With PBE, we obtain for a (11-20) film of As (about 10 Å thick, with Sb for the outermost As) (remark: doubtful) a workfunction of 3.99 eV.
Calculations on the (100) surface of TiTaGe2Si2 (space group C2) (6.4 Å film) with PBEsol yield a workfunction of 4.37 eV.
Calculations on a sheet of MoPI (space group P63mc) (1 layer) with PBE+D3(BJ) (remark: doubtful) yield a workfunction of 4.82 eV.
With PBEsol, we obtain for the (010) CoFe surface (space group Cmmm, orthorhombic) (thickness t = 8.0 Å) a workfunction of 5.06 eV.